| Compound | Space group | System | Method | Remark | Result | expt. |
|---|---|---|---|---|---|---|
| Ta2CrS5Se | #8 | sheet, 2L | DFT (LDA) | - | mean density of states in a window of roughly ±0.2 eV centred on E_F 0.590 states/eV per atom; DOS spin polarization near E_F -56.71 %; maximum atom-resolved spin moment 1.617 μB | - |
| CaV4O10 | Pm | W substituting for V (site 1 of 4), 1 in 8 | BEEF-vdW | doubtful: it includes the strain energy of another functional's geometry | energy of substitution 0.96 eV | - |
| PdBr3 | C2/m | sheet, 2 layers | r2SCAN+D3(BJ)-ATM | - | E_vac − E_F 5.97 eV | - |
| ScCu4In | F-43m | Ag substituting for Cu, 1 in 16 | hybrid DFT (HSE06) | - | energy of substitution 0.41 eV | - |
| ZrVO4 | P2/c | neutral V vacancy, 24-atom cell, from the pure elements | hybrid DFT (HSE06) | doubtful: it includes the strain energy of another functional's geometry | defect formation energy 11.40 eV | - |
| GeCr2VSeS5 | #1 | - | MACE-MPA-0 (machine-learned potential) | - | transverse sound velocity v_t of the polycrystalline aggregate 2.866 km/s; Debye temperature from elastic constants 360.3 K | - |
| Pb4S3Te | #6 | neutral Te-on-S antisite (site 1 of 3), 32-atom cell, chemical potentials of the pure elements | MACE-MPA-0 (machine-learned potential) | doubtful: it includes the strain energy of another functional's geometry | defect formation energy 0.37 eV | - |
| Zr3TiNb3N8 | R-3m | neutral N vacancy (6-fold site), 30-atom cell, from the pure elements | hybrid DFT (HSE06) | doubtful: it includes the strain energy of another functional's geometry | defect formation energy 2.46 eV | - |
| Cs2Cu2Cd2SeS3 | #8 | - | DFT (r2SCAN) | - | average Se nearest-neighbor distance 2.265 Å; average S nearest-neighbor distance 2.141 Å | - |
| Sc2MoGa5 intermetallic | #107 | (100) facet, d_slab = 15.3 Å | SG4 | - | mean density of states in a window of roughly ±0.2 eV centred on E_F 0.531 states/eV per atom | - |
| lithium oxide (Li2O) | #136 | (001) facet, d_slab = 9.2 Å | HISS | - | calculated band gap E_g 5.11 eV | bulk Li2O (Fm-3m): band gap = 8.0 eV (single crystal) |
| lanthanum gold silicide (La3Au2Si4) | #12 | - | DFT (r2SCAN) | - | shortest nearest-neighbor distance 2.382 Å | - |